TPSS predicts that Cl_N (next to 1 Ti and 5 Zr) in HfZr2Ti2N5 [I4/mmm, No. 139] (dopant: Cl, 10%) has an electronic DOS in a window of about ±0.4 eV centered on the Fermi energy of 0.412 states/eV per atom.
PBE predicts that Cs3K9In2As6 [Pm, No. 6] has a volumetric mass density of 3.253 g/cc, a mean nearest-neighbour distance of 3.146 Å, a cell parameter a of 10.54 Å, a length of lattice vector b of 5.992 Å, a c-axis length of 11.75 Å and a lattice angle β of the conventional cell of 100.3 degrees.
HSE06@PBE predicts that LaSi2NbO8 [I-4m2, No. 119] has a theoretical maximum gap around the Fermi energy of 4.330 eV and a theoretical occupied-unoccupied gap of 4.330 eV.
WC gives the InGa3As4(010) surface [Cm, No. 8] (10.4 Å thick) (remark: doubtful: it includes the strain energy of another functional's geometry) a specific surface energy of 0.5 J/m2.
r2SCAN predicts that the FeCoPtNi(110) surface [P4mm, No. 99] (3.7 Å thick) has a magnetic moment per atom of 1.6 μ_B/atom.
PBEsol predicts that V_N^{0} (next to 1 Hf and 3 Zr) in HfZrN2I2 [R3m, No. 160] (cell size N_atoms = 24) (remark: doubtful: the moment doesn't fit the electron count, so bands are partly filled on this k-mesh) has a total spin moment per cell of 0.556 μ_B and a largest on-site spin moment of 0.118 μ_B.
r2SCAN gives the VAlO3(0001) surface [R-3, No. 148] (13.6 Å thick) an electronic DOS in a window of about ±0.2 eV centered on the Fermi energy of 0.483 states/eV per atom, a spin polarization near the Fermi level of 100 % and a largest on-site spin moment of 1.824 μ_B.
r2SCAN0 predicts that Ni3Cl5Br [Cm] has a theoretical band gap of 5.0 eV.
In the lab, Na (Im-3m) shows a bulk modulus of 6.4 GPa (298 K, isothermal). PBE gives Na [Im-3m, No. 229] a bulk modulus K of 8 GPa.
r2SCAN gives the Cr2In(110) surface [I4/mmm, No. 139] (4.3 Å thick) an electronic DOS in a window of about ±0.2 eV centered on the Fermi energy of 0.755 states/eV per atom.
LDA predicts that the (11-20) surface of WSiC2 [P3m1] (4.6 Å film) has an electronic DOS in a window of about ±0.2 eV centered on the Fermi energy of 0.426 states/eV per atom.
PBEsol gives O_i^{0} in Al4Hf3C6 [R-3m, No. 166] (cell size N_atoms = 52) a largest displacement of a host atom of 0.279 Å.
SevenNet-0+D3(BJ) (machine-learned potential) predicts that La3YZr4O14 [R-3m] has a formation energy per atom of -3.5 eV per atom.
PET-OMat-S (machine-learned potential) gives AlIn3N4 [P-43m, No. 215] a bulk modulus K of 135 GPa.
revPBE gives the rock-salt CeS(110) surface (7.9 Å thick) (remark: doubtful: it includes the strain energy of another functional's geometry) a specific surface energy of 1.1 J/m2.
PBEsol gives N_C in a sheet of C (1 in every 32 substituted) a work function of 3.7 eV.
PW91 predicts that a neutral S interstitial in CaSO4 [P6222] (36-atom cell, from the pure elements) (remark: doubtful: it includes the strain energy of another functional's geometry) has a formation enthalpy of 2.6 eV.
PBEsol predicts that the (100) surface of RuCoSi2 [P21] (4.6 Å film) has a specific surface energy of 2.8 J/m2.
HSE06 gives the (11-20) surface of SnSiC2 [P63mc] (8.4 Å film) an electron affinity (EA) of 4.1 eV.
PBE predicts that V_Si^{0} (site 3 of 3) in open-framework Si (Si24) (cell size N_atoms = 36) has a mean radial shift ⟨Δr⟩ of the defect's first neighbours (negative if inward) of -0.129 Å and a largest displacement of a host atom of 0.493 Å.
PBEsol predicts that the (100) surface of TiNbO4 [I-4m2] (5.9 Å film) has a work function of 3.5 eV.
PBE gives the Al2NP(11-20) surface [R3m, No. 160] (5.2 Å thick) an electron affinity (EA) of 4.4 eV.
PBEsol predicts that Ti_Nb in delta′-NbN (dopant: Ti, 5.56%) has an electronic DOS in a window of about ±0.4 eV centered on the Fermi energy of 0.247 states/eV per atom.
PBEsol gives Zr_Hf in alpha-Hf (1 in every 36 substituted) a cell parameter a of 3.155 Å, a c-axis length of 5.000 Å, a ⟨dNN⟩ (dopant site, 12-fold coordination) of 3.134 Å and a ΔV/V (per-atom volumes) of 0.127 %.
PBEsol predicts that Ta_Hf (site 2 of 2) in Hf3ZrO8 [P-4m2, No. 115] (1 in every 12 substituted) has a cell parameter a of 3.572 Å, a c-axis length of 10.31 Å, a ⟨dNN⟩ (dopant site, 4-fold coordination) of 1.995 Å and a ΔV/V (per-atom volumes) of -0.261 %.
LDA predicts that the InGa3Sb4(11-20) surface [R3m, No. 160] (11.2 Å thick) (remark: doubtful: it includes the strain energy of another functional's geometry) has a specific surface energy of 0.6 J/m2.
PBE predicts that Ni_Fe in Fe [I4/mmm, No. 139] (doped with 3.12% nickel and biaxially strained by +3% in the (001) plane) has a cell parameter a of 2.914 Å, a c-axis length of 2.764 Å, a ⟨dNN⟩ (dopant site, 14-fold coordination) of 2.649 Å and a ΔV/V (per-atom volumes) of 0.563 %.
r2SCAN predicts that V_Bi^{0} in half-Heusler ZrCoBi (24-atom cell, chemical potentials of the pure elements) has a formation enthalpy of 5.0 eV.
PET-OMAD-S (machine-learned potential) gives TiCu2Al [P4mm, No. 99] a bulk modulus K of 127 GPa.
PET-MAD-S 1.6 (machine-learned potential) predicts that WRuO4 [Cmmm, No. 65] (remark: without LO-TO splitting) has a maximum zone-center phonon frequency (no LO-TO splitting) of 718 1/cm.
HSE06@PBE predicts that PbHgS2 [R3m] has a theoretical band gap of 1.6 eV.
r2SCAN predicts that Sb substituting for Ge (next to 1 Ge and 3 Si) in SnGe2Si5 [P3m1] (1 in 8) has a cell parameter a of 3.996 Å, a c-axis length of 13.12 Å, a ⟨dNN⟩ (dopant site, 4-fold coordination) of 2.602 Å and a ΔV/V (per-atom volumes) of 1.601 %.